Calculated properties

Ta(NtBu)(NEt2)3 adsorbed on bare Ru(0001), molecular adsorption, coverage 0.63 nm⁻²; vdW-DF2; shortest bond from adsorbate Ta to surface Ru: 2.61 Å